DFT results

Task: estimate the HSE06+SOC result for La5GaTe8 (I-4, no. 82).
Answer: intrinsic Seebeck coefficient at 900 K -112 μV/K

Q: What does HSE06+SOC give for Cu3Au-type ZrPt3?
A: The intrinsic Seebeck coefficient at 300 K is -7 μV/K, the intrinsic Seebeck coefficient at 600 K is -6 μV/K and the intrinsic Seebeck coefficient at 900 K is -11 μV/K.